aqueous [Cu(C2H4NO2)2(H2O)2], octahedral, doublet, ligand bound by 2 amine N and 2 carboxyl O; ligand, in any protonation state: glycinate; B3LYP-D4/C-PCM with 12 explicit outer waters; avg. d(Cu–O_carboxyl): 2.010 angstrom; ⟨r(Cu–N_amine)⟩: 2.022 angstrom; average Cu–OH₂ bond length: 2.498 angstrom; number of hydrogen bonds donated to outer-sphere water molecules: 8; total number of HBs accepted from the outer solvating waters: 6